DFT results

Crystal	Space group	Functional	Result	expt.
NaCl-type BaO	-	r2SCAN	density 5.98 g/cm³; decomposition energy (negative if stable) -511 meV per atom; atomization energy per atom 5.20 eV per atom	density 5.992 g/cm³ (cubic, single crystal, 298 K), cohesive energy 983 kJ/mol (298.15 K, enthalpy of atomisation at 298 K)
B1 Cs3 S3	P21/c, no. 14	r2SCAN	density 3.52 g/cm³; decomposition energy (negative if stable) -128 meV per atom; atomization energy per atom 3.69 eV per atom	-
kagome FeSn	P6/mmm	r2SCAN	density 7.89 g/cm³; decomposition energy (negative if stable) 69 meV per atom; atomization energy per atom 3.89 eV per atom; DOS at EF 0.45 per eV per atom	-
La1 Mg1 O6 Ru1 Sr1	Pc, no. 7	r2SCAN	density 6.08 g/cm³; decomposition energy (negative if stable) -21 meV per atom; atomization energy per atom 5.76 eV per atom	-
Mg2 Mn1 Pd6	Pnma, no. 62	r2SCAN	density 9.03 g/cm³; decomposition energy (negative if stable) 4 meV per atom; atomization energy per atom 4.01 eV per atom; DOS at EF 0.20 per eV per atom	-
Co2 Zn1 Zr2	P4/mbm, no. 127	r2SCAN+rVV10	density 7.59 g/cm³; decomposition energy (negative if stable) 89 meV per atom; atomization energy per atom 4.95 eV per atom; DOS at EF 0.58 per eV per atom	-
MgTi3Co4	R-3m	r2SCAN	density 6.34 g/cm³; decomposition energy (negative if stable) 9 meV per atom; atomization energy per atom 4.63 eV per atom; DOS at EF 0.33 per eV per atom	-
Co1 La4 Sn1	F-43m, no. 216	r2SCAN	density 6.86 g/cm³; decomposition energy (negative if stable) 133 meV per atom; atomization energy per atom 4.23 eV per atom; DOS at EF 1.10 per eV per atom	-
AgMg2GaTe4	I-42m	r2SCAN	density 4.75 g/cm³; decomposition energy (negative if stable) 13 meV per atom; atomization energy per atom 2.96 eV per atom	-
Sc2BiO	P4/nmm	r2SCAN	density 6.98 g/cm³; decomposition energy (negative if stable) 53 meV per atom; atomization energy per atom 5.29 eV per atom; DOS at EF 0.46 per eV per atom	-
P3 Rh6 Sc1 Si1	P-6, no. 174	r2SCAN	density 8.43 g/cm³; decomposition energy (negative if stable) 5 meV per atom; atomization energy per atom 5.68 eV per atom; DOS at EF 0.57 per eV per atom	-
TaRhSn	F-43m	r2SCAN	density 11.47 g/cm³; decomposition energy (negative if stable) -111 meV per atom; atomization energy per atom 6.08 eV per atom	-
Zr4GeN2	Cmcm	r2SCAN	density 7.09 g/cm³; decomposition energy (negative if stable) 71 meV per atom; atomization energy per atom 6.59 eV per atom; DOS at EF 0.40 per eV per atom	-
Ag3 Ge1 O4	P-43n, no. 218	r2SCAN	density 6.98 g/cm³; decomposition energy (negative if stable) 21 meV per atom; atomization energy per atom 3.74 eV per atom; DOS at EF 0.34 per eV per atom	-
ZnBe2S3	Fdd2	r2SCAN+rVV10	density 3.12 g/cm³; decomposition energy (negative if stable) 17 meV per atom; atomization energy per atom 4.24 eV per atom	-
MgNi3B4O10	P1	r2SCAN+U	density 3.97 g/cm³; decomposition energy (negative if stable) 4 meV per atom	-